Computed values

Ba4Rh2AuZn (space group P-6m2, no. 187), (11-20) slab, 4.5-Å-thick slab by DFT-PBEsol => γ_surf 0.53 J/m^2
Au6Cu7 (space group R-3m), (10-11) surface, 8.4 Å film by DFT (LDA) => density of states within about 0.2 eV of the Fermi energy 0.308 states/eV per atom
cadmium silicon diphosphide chalcopyrite, substitutional Mn on the Cd site, site fraction 1/10 by PBEsol+DMFT => largest paramagnetic-state d-shell local moment at long times 4.702 Bohr magnetons, largest instantaneous d-shell magnetic moment 4.736 Bohr magnetons
BaRh2In5, (010) film, ca. 8 Å thick, in the ordered crystal's own setting, outermost In sites occupied by Zn by DFT-PBEsol => mean nearest-neighbour distance 2.668 Å, thickness d from the bottommost to the topmost atom 6.238 Å, nearest-neighbor distance between a substituted site and the rest of the film 2.492 Å
SrAu3Ag2 (space group P6/mmm, no. 191) by DFT-PBEsol => density of states within about 0.4 eV of the Fermi energy 0.384 states/eV per atom
CaPdBN (space group P4/nmm), (100) surface, 13.1 Å film by DFT-PBEsol => theoretical bandgap energy 0.00 eV
Ti4Pt2SiGe3 (space group Amm2) by DFT-r2SCAN => speed of sound (shear waves, polycrystal) 3.086 km/s, elastic Debye temperature θ_D 411.0 K
Nb3WC4 (space group R-3m, no. 166), substitutional Mo on the W site, site fraction 1/4 by DFT-r2SCAN => density of states within about 0.4 eV of the Fermi energy 0.370 states/eV per atom
PtS (platinous sulfide) (space group P4_2/mmc, no. 131) by DFT-PBEsol => theoretical largest eigenvalue gap in the neighborhood of the Fermi level 0.518 eV, theoretical energy gap between occupied and unoccupied states 0.518 eV; vs experiment: optical gap = 0.8 eV (tetragonal, B17, polycrystal)
VIr3 (space group Pm-3m), Mg substituting for V, 1 in 8 by r²SCAN+rVV10 => density of states within about 0.4 eV of the Fermi energy 0.569 states/eV per atom
IrSn2 (space group Fm-3m), As substituting for Sn, 1 in 16 by DFT-PBEsol => density of states within about 0.4 eV of the Fermi energy 0.421 states/eV per atom
CaCu2GeS4 (space group I-42m, no. 121), (100) slab, 14.5-Å-thick slab by r²SCAN+rVV10 => electron affinity (EA) 3.68 eV
HfMn2P2 (space group I4/mmm, no. 139) by DFT-HSE06 (remark: doubtful: it includes the strain energy of another functional's geometry) => ΔE_f -0.19 eV atom⁻¹
SnGe4S4Te (space group R3m, no. 160), (11-20) slab, 5.8-Å-thick slab by DFT-HSE06 => electron affinity (EA) 3.98 eV
Ag2H2F5 (space group Immm) by PET-OMAD-S (machine-learned potential) => average volume per atom 13.1 A^3/atom
CaPS3 (space group P2_1/c, no. 14), substitutional Se on the S site (site 2 of 3), site fraction 1/24 by HSE12s => theoretical largest eigenvalue gap in the neighborhood of the Fermi level 4.262 eV, theoretical energy gap between occupied and unoccupied states 4.262 eV
In3Ga2As5 (space group C2), Te substituting for As (site 2 of 3), 1 in 15 by DFT-PBEsol => theoretical energy gap between occupied and unoccupied states 0.000 eV
LiHZnCO4 (space group Pmn2_1, no. 31), substitutional P on the O site (site 3 of 4), site fraction 1/16 by DFT-PBEsol => total spin moment m_s of the cell 1 Bohr magnetons, maximum spin magnetic moment on a single atom 0.248 Bohr magnetons
VCr4Al (space group F-43m, no. 216), neutral vanadium vacancy, supercell of 24 atoms by DFT-PBEsol => density of states within about 0.4 eV of the Fermi energy 0.863 states/eV per atom
Cr23C6 (space group Fm-3m, no. 225), substitutional Re on the Cr site (12-fold site), site fraction 1/23 by WC => density of states within about 0.4 eV of the Fermi energy 0.843 states/eV per atom
Bi2SSeI2 (space group Pm, no. 6), sheet, 2-layer by r²SCAN+D3(BJ) (remark: doubtful) => electron affinity (EA) 4.38 eV
Y2RuAgC (space group P4/mmm, no. 123), substitutional Ta on the Y site, site fraction 1/12 by optB88-vdW (remark: doubtful: it includes the strain energy of another functional's geometry) => substitution energy 1.87 eV
ZrCuGa (space group Pnma, no. 62), (100) slab, 12.9-Å-thick slab by DFT (LDA) => work function 4.87 eV
TiNb15 (space group Pm-3m, no. 221) by DFT-HSE06 => density of states within about 0.4 eV of the Fermi energy 1.200 states/eV per atom